Q: What does DFT-r2SCAN give for half-Heusler SnNiTh?
A: The net magnetization is 0.00 μB per atom.

Task: estimate the r2SCAN+rVV10 result for germanium tetraiodide (GeI4) (P2_1/c, No. 14).
Answer: net magnetization 0.00 μB per atom

Q: What does DFT-r2SCAN give for Ga4HgAs4S (I-4, No. 82)?
A: The net magnetization is 0.00 μB per atom.

Task: estimate the r2SCAN+rVV10 result for YSb3Te6 (R3m, No. 160).
Answer: net magnetization 0.00 μB per atom

Task: estimate the r2SCANh result for In2GeTe (I-42d, No. 122).
Answer: net magnetization 0.00 μB per atom

Q: What does r2SCAN+rVV10 give for MoGe (P2_13, No. 198)?
A: The net magnetization is 0.00 μB per atom.

Task: estimate the DFT-r2SCAN result for SmInO3 (Pnma) (remark: 4f moments left out).
Answer: net magnetization 0.00 μB per atom

Q: What does DFT-r2SCAN give for Sc5Ag3 (P4/mmm) (remark: the magnetic order is undecided)?
A: The net magnetization is 0.00 μB per atom.